DFT results

Formula, Space group, System, Method, Remark, Result
MgHOF, "Pnma, orthorhombic", "N substitutional on O, substitution level 1/8", LDA, doubtful: it includes the strain energy of another functional's geometry, substitution energy 5.48 eV
Cd2Ge2P3As, C2, "Te substituting for As, 1 in 4", r²SCAN, doubtful, substitution energy 0.93 eV
RhSn2(1 0 1), "I4/mcm, tetragonal", 6.4-Å-thick slab, LDA, -, work function 4.34 eV
Pd4Mg3Al, "Im-3m, cubic", -, PET-OMAD-S (machine-learned potential), -, formation energy -0.76 eV per atom
Sc2NiCu6(0 0 1), "C2/m, monoclinic", 11.2-Å-thick slab, PBEsol, -, work function 3.55 eV
Co2AlSi2, "P-3m1, trigonal", "In substitutional on Si, substitution level 1/18", LDA, doubtful: it includes the strain energy of another functional's geometry, substitution energy 1.87 eV
Ti2IrGe2(1 0 0), "P4/mnc, tetragonal", 6.4-Å-thick slab, HSE06, -, work function 3.98 eV
CmO2, Fm-3m, "(311) surface, 9.7 Å film", HSE06, doubtful: it includes the strain energy of another functional's geometry, surface energy 1.23 J/m²
Y3AuAl3Si2, P-62m, -, HSE06, -, theoretical band gap 0.00 eV
CaN6, "Fddd, orthorhombic", -, PET-OMAD-S (machine-learned potential), -, shear modulus (Hill average) 21.44 GPa; Young's modulus (Hill average) 55.79 GPa; Poisson's ratio (Hill average) 0.301; longitudinal speed of sound in a polycrystal 5.760 km/s; transverse speed of sound in a polycrystal 3.071 km/s; elastic Debye temperature 434.9 K
Cd4ZnSe2S2Te, "C2, monoclinic", -, r²SCAN, -, energy of mixing from Cd4ZnS4Te and Cd4ZnSe4Te in the Imm2 structure 2.513 meV/atom
LaYFe2CSi2, "Cm, monoclinic", -, HSE06, -, theoretical band gap 0.00 eV